Computed values

We ran DFT-r2SCAN on Sr₃Zn₃Si₂ [Cmcm] and found that its bare intraband plasma frequency ħω_p is 2.15 eV, its lowest unscreened intraband plasma energy over electric-field directions is 1.74 eV, its lowest plasmon frequency is 11.41 eV, its αs (opaque sample) is 52 %, its visible light transmittance of a 10 nm film is 31 % and its spectral width of the indefinite-permittivity range is 0.00 eV. When BaSrCuGe2Si [Fmmm] is calculated with DFT-r2SCAN, the bare intraband plasma frequency ħω_p is 1.67 eV, the lowest unscreened intraband plasma energy over electric-field directions is 1.23 eV, the lowest plasmon frequency is 11.98 eV, the αs (opaque sample) is 58 %, the visible light transmittance of a 10 nm film is 30 % and the spectral width of the indefinite-permittivity range is 0.00 eV. We ran DFT-r2SCAN on La₂Mg₆Ag [C2/m] and found that its bare intraband plasma frequency ħω_p is 2.87 eV, its lowest unscreened intraband plasma energy over electric-field directions is 2.49 eV, its lowest plasmon frequency is 10.71 eV, its LSPR quality factor −ε′/ε″ (λ = 633 nm) is 0.49, its αs (opaque sample) is 37 % and its visible light transmittance of a 10 nm film is 28 %. When Ta₃Ag [Cmmm] is calculated with DFT-r2SCAN, the bare intraband plasma frequency ħω_p is 5.43 eV, the lowest unscreened intraband plasma energy over electric-field directions is 4.12 eV, the lowest plasmon frequency is 16.24 eV, the LSPR quality factor −ε′/ε″ (λ = 633 nm) is 0.58, the αs (opaque sample) is 35 % and the visible light transmittance of a 10 nm film is 25 %.